Calculated properties

Task: estimate the transition-state theory on r²SCAN+rVV10 result for the reaction Ru(EtCp)(NC4H4) → Ru(EtCp)* + NC4H4* (Ru(EtCp)(NC4H4) = (ethylcyclopentadienyl)(pyrrolyl)ruthenium) at a full inhibitor layer of butanethiol (bound by BuSH → C4H9S* + ½ H2; 5.6 per nm²), less one molecule per cell, on bare TiN(100) (1.78 nm² cell, gas at 10 Pa) (remark: not checked against measurements; from a constrained structure, not a true saddle; the reference layer relaxed to a lower form; with estimated vibrations).
Answer: log10 of the prefactor of the reaction from the adsorbed state in s⁻¹ (250 °C) 12.9 and log10 of the rate constant of the reaction from the adsorbed state in s⁻¹ (250 °C) -31.0

Task: estimate the transition-state theory on r²SCAN+rVV10 result for the reaction O-H* + HfCl4 → O-HfCl3* + HCl at a full inhibitor layer of pinacolborane (bound by HBpin + H* → BC6H12O2* + H2; 3.3 per nm²) on a-HfO2 (6.7 OH/nm²) (1.19 nm² cell, gas at 10 Pa) (remark: not checked against measurements; from a constrained structure, not a true saddle; one patch of a glass that a learned potential made; the true top may be higher; with estimated vibrations).
Answer: log10 of the prefactor of the reaction from the adsorbed state in s⁻¹ (250 °C) 11.4 and log10 of the rate constant of the reaction from the adsorbed state in s⁻¹ (250 °C) -5.1

Q: What does transition-state theory on r²SCAN+rVV10 give for the reaction [C5H7O2]* + TiCl4 → Cl* + [C5H7O2]TiCl3* at a full inhibitor layer of acetylacetone (enol) (bound by Hacac + OH* → C5H7O2* + H2O; 2.0 per nm²), less one molecule per cell, on a-TiO2 (4.1 OH/nm²) (1.46 nm² cell, gas at 10 Pa) (remark: not checked against measurements; from a constrained structure, not a true saddle; one patch of a glass that a learned potential made; with estimated vibrations)?
A: The log10 of the prefactor of the reaction from the adsorbed state in s⁻¹ (250 °C) is 13.1 and the log10 of the rate constant of the reaction from the adsorbed state in s⁻¹ (250 °C) is 6.2.

Task: estimate the transition-state theory on r²SCAN+rVV10 result for the reaction Ru(tmm)(CO)3 → Ru(tmm)(CO)2* + CO* (Ru(tmm)(CO)3 = tricarbonyl(trimethylenemethane)ruthenium) at a full inhibitor layer of butylphosphonic acid (bound by BuPO3H2 → PC4H10O3* + ½ H2; 5.4 per nm²) on pristine Cu(111) (1.48 nm² cell, gas at 10 Pa) (remark: not checked against measurements; a higher saddle may lie on the way; a surface atom is drawn up, over an unknown barrier; an unconfirmed saddle; the inhibitors move aside, over an unknown barrier; with estimated vibrations).
Answer: log10 of the prefactor of the reaction from the adsorbed state in s⁻¹ (250 °C) 12.6 and log10 of the rate constant of the reaction from the adsorbed state in s⁻¹ (250 °C) -19.2

Task: estimate the transition-state theory on r²SCAN+rVV10 result for the reaction Mo(CO)6 → Mo(CO)5* + CO* at a full inhibitor layer of diethyl sulfide (bound by Et2S → C2H5S* + C2H5*; 2.6 per nm²) on pristine Mo(110) (1.54 nm² cell, gas at 10 Pa) (remark: not checked against measurements; from a constrained structure, not a true saddle; other bonds change too; the inhibitors move aside, over an unknown barrier; the top may be a constrained point on the way into the layer; with estimated vibrations).
Answer: log10 of the prefactor of the reaction from the adsorbed state in s⁻¹ (250 °C) 9.4 and log10 of the rate constant of the reaction from the adsorbed state in s⁻¹ (250 °C) -2.1

Q: What does transition-state theory on r²SCAN+rVV10 give for the reaction O-H* + HfCl4 → O-HfCl3* + HCl at a full inhibitor layer of ethanol (bound by EtOH + OH* → C2H5O* + H2O; 3.4 per nm²), less one molecule per cell, on Mo native oxide, modeled as a-MoO3 with 4.1 OH/nm² (1.46 nm² cell, gas at 10 Pa) (remark: not checked against measurements; from a constrained structure, not a true saddle; one patch of a glass that a learned potential made; the products lie above the transition state; with estimated vibrations)?
A: The log10 of the prefactor of the reaction from the adsorbed state in s⁻¹ (250 °C) is 13.1 and the log10 of the rate constant of the reaction from the adsorbed state in s⁻¹ (250 °C) is 3.9.

Q: What does transition-state theory on r²SCAN+rVV10 give for the reaction HfI4 → HfI3* + I* at a full inhibitor layer of acetic acid (bound by AcOH → C2H3O2* + ½ H2; 7.6 per nm²) on pristine Ru(0001) (1.57 nm² cell, gas at 10 Pa) (remark: not checked against measurements; from a constrained structure, not a true saddle; the inhibitors move aside, over an unknown barrier; the top may be a constrained point on the way into the layer; with estimated vibrations)?
A: The log10 of the prefactor of the reaction from the adsorbed state in s⁻¹ (250 °C) is 12.4.

Task: estimate the transition-state theory on r²SCAN+rVV10 result for the reaction [C2H5O]* + Hf(NMe2)4 → NMe2* + [C2H5O]Hf(NMe2)3 (Hf(NMe2)4 = tetrakis(dimethylamido)hafnium) at a full inhibitor layer of ethanol (bound by EtOH → C2H5O* + ½ H2; 7.8 per nm²), less one molecule per cell, on bare cubic TaN(100), distorted (1.54 nm² cell, gas at 10 Pa) (remark: not checked against measurements; a structure isn't fully relaxed; from a constrained structure, not a true saddle; its electronic state is in doubt; the ideal slab's distortion is peculiar to this cell; with estimated vibrations).
Answer: log10 of the prefactor of the reaction from the adsorbed state in s⁻¹ (250 °C) 6.6 and log10 of the rate constant of the reaction from the adsorbed state in s⁻¹ (250 °C) -38.8